DFT results

Calculations on SrCaNi4Si2 (strontium calcium nickel silicide) in P-6m2, No. 187 with r²SCAN yield a plasma energy ħω_p of 5.29 eV, an rms band velocity at the Fermi level of 5.84 ×10⁵ m/s, a figure of merit ρ_0λ of 11.0 ×10⁻¹⁶ Ω m², a plasma frequency along the direction where it is lowest of 1.71 eV, a maximum plasma energy ħω_p of 6.37 eV and a resistivity × MFP along the best axis of 7.74 ×10⁻¹⁶ Ω m².
Calculations on Ti2Ta3Ru intermetallic in P6_3/mmc, No. 194 with r²SCAN yield a plasma energy ħω_p of 2.88 eV, an rms band velocity at the Fermi level of 3.66 ×10⁵ m/s, a figure of merit ρ_0λ of 23.6 ×10⁻¹⁶ Ω m², a plasma frequency along the direction where it is lowest of 1.81 eV, a maximum plasma energy ħω_p of 3.29 eV and a resistivity × MFP along the best axis of 18.9 ×10⁻¹⁶ Ω m².
With r²SCAN, we obtain for V4GaAl4 intermetallic in I4/mmm, No. 139 a plasma energy ħω_p of 2.91 eV, an rms band velocity at the Fermi level of 3.68 ×10⁵ m/s, a figure of merit ρ_0λ of 22.9 ×10⁻¹⁶ Ω m², a plasma frequency along the direction where it is lowest of 2.52 eV, a maximum plasma energy ħω_p of 3.57 eV and a resistivity × MFP along the best axis of 15.5 ×10⁻¹⁶ Ω m².
Calculations on YTi5 intermetallic in P-62m, No. 189 with r²SCAN yield a plasma energy ħω_p of 2.09 eV, an rms band velocity at the Fermi level of 1.93 ×10⁵ m/s, a figure of merit ρ_0λ of 22.8 ×10⁻¹⁶ Ω m², a plasma frequency along the direction where it is lowest of 2.06 eV, a maximum plasma energy ħω_p of 2.13 eV and a resistivity × MFP along the best axis of 20.4 ×10⁻¹⁶ Ω m².